Computed values

Task: estimate the r²SCAN result for Pb2SnCs3I9 (space group P-3m1, #164) (remark: doubtful: the cell and its end members may not have kept one structure).
Answer: ΔH_mix relative to CsSnI3 (Pm-3m) and CsPbI3 (Pm-3m) 1.060 meV per atom